Rh(hexafluoroacetylacetonate)* → Rh(CF3C(O)CC(CF3)O)* + H* on Rh(100), hfac: hexafluoroacetylacetonate; harmonic transition-state theory on RPBE//rev-vdW-DF2 (remark: a bond is so stretched that an adsorbate may be little more than its pieces; a ligand is bound by another atom than usual; the barrier may be far too high, as the path may not begin at the reactant's lowest pose); log10(k_rev/s⁻¹) at 300 °C, per site at unit coverages 6.6
reaction Ru(Me-amd)2(CO)2* → Ru(CH3NC(CH3)NCH2)(Me-amd)(CO)2* + H* on Ru(0001) precovered with 12.6 Si per nm², 1.59 nm² cell, Me-amd: N,N'-dimethylacetamidinate; harmonic transition-state theory on optB88-vdW//rev-vdW-DF2 (remark: the same calculation in rev-vdW-DF2 missed its lab check on clean surfaces' barriers; the surface itself rearranges; the layer rearranges into a higher form than its reference, and a lower one may exist; an adsorbed state may be short-lived; the layer has a lower arrangement that the search missed; the search may have missed a lower arrangement of the layer); log10(k_rev/s⁻¹) at 300 °C, per site at unit coverages -6.2